Calculated properties

crystal	case	theory	remark	⁷¹Ga quadrupolar coupling constant C_Q [MHz]
low-density amorphous InGaZnO4 (5.24 g/cm³)	Ga atom (bonded to 5 O; 2.90 Å from the defect) at an O vacancy holding two H (charge +2; as one H on metal and a hydroxyl; the missing O was bonded to 2 In and 2 Zn; nearest metals In at 2.0 Å, In at 2.2 Å, Zn at 2.2 Å, Zn at 2.3 Å and Ga at 3.4 Å)	LAK on r²SCAN geometries	such values missed their lab check; a learned potential made the glass	-17.4